Simulation summary

According to PBEsol+DMFT, NiRhCo8Pt (Cm) has a largest local d moment surviving at long times in the paramagnet of 1.012 μ_B, a maximum instantaneous local moment of a d shell of 1.701 μ_B and a mass enhancement m*/m of 2.504. At the r²SCAN level, Ba₄TeI₄(110) surface (C2/m, No. 12) (9.2 Å thick film) shows a computed Eg of 0.17 eV. At the HSE level, the (10-10) surface of V2ZnN (P63/mmc) (12.4 Å film) shows an electronic density of states near the Fermi level (within about 0.2 eV) of 0.375 states/eV per atom. According to r²SCAN, Be substituting for Pt in L12 TiPt3 (Pm-3m) (1 in 24) has a unit cell dimension a of 3.909 angstrom, a mean distance between the dopant and its 12 nearest neighbours of 2.720 angstrom and an atomic volume change ΔΩ/Ω0 of -0.937 %. According to GGA-PBEsol, the point defect Zn_As in Ni₅As (C2/m, No. 12) (1-in-6 replacement) has an electronic density of states near the Fermi level (within about 0.4 eV) of 1.393 states/eV per atom, a spin polarization P close to the Fermi level of -8.57 %, a net spin magnetisation per cell of 2.355 μ_B and a largest local magnetic moment (spin contribution) of 0.183 μ_B. At the GGA-PBEsol level, the point defect S_O (next to 6 Cd) in ordered Cd₀.₈Hg₀.₂O (C2/m, No. 12) (1-in-15 replacement) shows an electronic density of states near the Fermi level (within about 0.4 eV) of 0.298 states/eV per atom. According to HSE, Sr substituting for La (13-fold site) in Mg3La4Y (P4/mmm) (1 in 16) (remark: doubtful: it includes the strain energy of another functional's geometry) has a substitution energy of 0.53 eV. At the HISS level, a sheet of UNI (P4/nmm) (2 layers) shows a magnetization M of 0.67 μ_B/atom. According to r²SCAN, YNiF₅ (C2/c, No. 15) (remark: not the ground state) has an enthalpy of formation of -3.46 eV/atom. At the GGA-PBEsol level, the neutral point defect V_Pd in Pd₂Au₅Zn (Pbam, No. 55) (supercell of 32 atoms) shows an electronic density of states near the Fermi level (within about 0.4 eV) of 0.304 states/eV per atom. At the OFR2 level, the point defect Fe_W (6-fold site) in NbWS₃Te (Pmm2, No. 25) (dopant: Fe, 12.5%) shows an electronic density of states near the Fermi level (within about 0.4 eV) of 0.337 states/eV per atom. At the HISS level, CdI2-type SiS₂ (P3̄m1, No. 164) shows a computed smallest valence-to-conduction band gap at the same k-point of 3.337 eV and a hole effective mass (harmonic mean over directions) of 0.449 m_e. According to GGA-PBEsol, PdTe₂ (P3̄m1, No. 164) has an electronic density of states near the Fermi level (within about 0.4 eV) of 0.434 states/eV per atom. At the mBJ level, MgZnC₂N₄ (P2/m, No. 10) shows a hole effective mass (harmonic mean over directions) of 1.160 m_e. According to r²SCAN, CrMo₂C₂ (C2/m, No. 12) has a magnetization M of 0.41 μ_B/atom. According to PET-OMat-S (machine-learned potential), Sc₄Pd₂Al (R3̄m, No. 166) has a G_VRH of 22.36 GPa, an isotropic Young's modulus in the Voigt–Reuss–Hill (VRH) scheme of 61.37 GPa, an elastic stiffness coefficient c11 of 108.3 GPa, an elastic stiffness coefficient c12 of 83.26 GPa, an elastic stiffness coefficient c13 of 56.76 GPa and an elastic stiffness coefficient c33 of 112.1 GPa. According to SCAN+rVV10, the point defect C_N in SrNbNO₂ (P4mm, No. 99) (1-in-8 replacement) (remark: doubtful: it includes the strain energy of another functional's geometry) has a substitution energy of 4.37 eV. At the LDA (VWN) level, the point defect Hf_Co in face-centered cubic Co (dopant: Hf, 12.5%) shows an electronic density of states near the Fermi level (within about 0.4 eV) of 1.344 states/eV per atom, a spin polarization P close to the Fermi level of -47.80 %, a net spin magnetisation per cell of 8.975 μ_B and a largest local magnetic moment (spin contribution) of 1.690 μ_B. At the r²SCAN level, Hf substituting for Nb in LiNbO3 (Pm) (1 in 6) shows a net spin magnetisation per cell of 1 μ_B and a largest local magnetic moment (spin contribution) of 0.661 μ_B. According to r²SCAN, the point defect Ba_Sr (site 2 of 2) in Sr₃BiO₆ (R3̄, No. 148) (dopant: Ba, 8.33%) has an electronic density of states near the Fermi level (within about 0.4 eV) of 1.073 states/eV per atom. According to GGA-PBEsol, Pd₇Ge (Fm3̄m, No. 225) has an electronic density of states near the Fermi level (within about 0.4 eV) of 1.115 states/eV per atom. According to r²SCAN, InGa₃AsSb₃(010) surface (Cm, No. 8) (5.5 Å thick film) has an electronic density of states near the Fermi level (within about 0.2 eV) of 0.314 states/eV per atom. At the PBEsol+DMFT level, Ba₄ScNb₃O₁₂ (Im3̄m, No. 229) shows a largest local d moment surviving at long times in the paramagnet of 0.279 μ_B and a maximum instantaneous local moment of a d shell of 1.438 μ_B. According to HSE, ordered Sr₀.₅Ca₂.₅Mg₂(110) surface (P4/mmm, No. 123) (8.4 Å thick film) has a WF of 2.96 eV.